isolated F atom on free-standing graphene containing a 21.8° tilt GB composed of five- and seven-membered rings by RPBE-D3(0) on r2SCAN+rVV10 geometries (remark: r2SCAN+rVV10 missed the one such barrier measured; bonds of the sheet break open; partly strain, at r2SCAN+rVV10's lattice constant) → energy relative to the free atom (at the transition state for passing through) 3.04 eV, energy relative to ½ F2 (at the transition state for passing through) 4.01 eV, energy relative to an adatom on the pristine sheet (at the transition state for passing through) 4.57 eV
one Zr atom on free-standing monolayer 1T-TiS2 with one S vacancy in the upper face by rev-vdW-DF2 on r2SCAN+rVV10 geometries (remark: the same calculation in r2SCAN+rVV10 missed its lab check; the atom pulls one of the sheet's from its place) → energy relative to the free atom (at the transition state for passing through) -5.54 eV, energy relative to an adatom on the pristine sheet (at the transition state for passing through) 1.36 eV
single Nb atom on freestanding 1H-WSe2 monolayer with two adjacent Se vacancies in the top Se layer by RPBE on r2SCAN+rVV10 geometries (remark: the same calculation in r2SCAN+rVV10 missed its lab check; the top is a crossing of two electronic states) → energy relative to the free atom (at the transition state for passing through) -1.62 eV, energy relative to an adatom on the pristine sheet (at the transition state for passing through) -0.40 eV
Nb single atom on a free-standing 1H-MoTe2 monolayer with a single O-for-Te substitution in the top Te layer by rev-vdW-DF2 on r2SCAN+rVV10 geometries (remark: the same calculation in r2SCAN+rVV10 missed its lab check; the top is a crossing of two electronic states) → energy relative to the free atom (at the transition state for passing through) -1.59 eV, energy relative to an adatom on the pristine sheet (at the transition state for passing through) 0.81 eV
1T-HfS2 monolayer, free-standing, with adjacent upper-face and lower-face S vacancies at minimum separation and one Sc atom by rev-vdW-DF2 on r2SCAN+rVV10 geometries (remark: the same calculation in r2SCAN+rVV10 missed its lab check) → energy relative to the free atom (at the transition state for passing through) -3.03 eV, energy relative to an adatom on the pristine sheet (at the transition state for passing through) 1.38 eV
single Si atom on free-standing h-BN (monolayer), four-atom vacancy of one N and its three neighbours, 6 rim atoms → O by r2SCAN+rVV10 (remark: not checked against measurements; roughly relaxed, and needn't be a minimum or a saddle) → energy relative to the free atom (held at the neck of the widest channel) 0.38 eV
Sn adatom on freestanding 1H-MoS2 (monolayer) with one Mo atom substituted by Re by rev-vdW-DF2 on r2SCAN+rVV10 geometries (remark: the same calculation in r2SCAN+rVV10 missed its lab check) → energy relative to the free atom (at the transition state for passing through) 3.93 eV, energy relative to an adatom on the pristine sheet (at the transition state for passing through) 5.14 eV
one N atom on free-standing graphene with a divacancy rebuilt as three pentagons and three heptagons by HSE06-D3(BJ) on r2SCAN+rVV10 geometries (remark: r2SCAN+rVV10 missed the one such barrier measured; bonds of the sheet break open; partly strain, at r2SCAN+rVV10's lattice constant) → energy relative to the free atom (at the transition state for passing through) -3.89 eV, energy relative to ½ N2 (at the transition state for passing through) 0.98 eV, energy relative to an adatom on the pristine sheet (at the transition state for passing through) -3.48 eV